DFT results

r²SCAN run on Rh2Al9 in P21/c finished: plasma frequency = 3.40 eV, rms Fermi velocity = 5.66 ×10⁵ m/s, resistivity times mean free path = 26.3 ×10⁻¹⁶ Ω m², lowest plasma frequency = 2.66 eV, highest plasma frequency = 4.06 eV, resistivity times mean free path along best axis = 19.7 ×10⁻¹⁶ Ω m²